First-principles data

MACE-MPA-0+D3(BJ) (machine-learned potential) run on CdHgBr2I2 in P-4m2, +3% biaxial strain in the (001) plane finished: energy relative to the unstrained cell = 3.358 meV/atom, mean in-plane stress, positive in tension = 0.492 GPa